Calculated properties

[PBE+D3(BJ)] Cs₂GeCS in P6̄m2, #187, Sb_Ge center, 1 in 7 (remark: doubtful: it includes the strain energy of another functional's geometry): substitutional energy = -0.38 eV
[DFT (r2SCAN)] PtTe in R3̄m, #166, Ptᵢ⁰ center, 28-atom cell: electronic density of states near the Fermi level (within about 0.4 eV) = 0.424 states/eV per atom
[revPBE] Ti₂Mo₂TeSe₇, isolated sheet (remark: doubtful: it includes the strain energy of another functional's geometry): E_mix (reference: TiMoSe₄ and TiMoTe₄ sheets of the same type) = 4.982 meV/atom
[DFT-PBEsol] Ge2Si in P3m1, (11-20) surface, 5.9 Å film, hydrogen-capped: E_vac − E_VBM = 4.64 eV
[PET-OMat-S (machine-learned potential)] PdCoSi₄ in P4/mmm, #123, Au_Pd center, 1 in 4: substitutional energy = 1.38 eV
[DFT (r2SCAN)] GaSe, As substituting for Se in a sheet, 1 in 18: E_vac − E_VBM = 5.77 eV
[DFT-PBEsol] Mg₁₄MoGa in Amm2, #38, Hᵢ⁰ center, 32-atom cell: largest displacement of a host atom = 0.066 Å
[vdW-DF-cx] rutile tin dioxide in P4₂/mnm, #136, (001) slab, 6.4 Å film: electron affinity = 6.02 eV [experimental value: SnO2 (P42/mnm): electron affinity = 4.9 eV]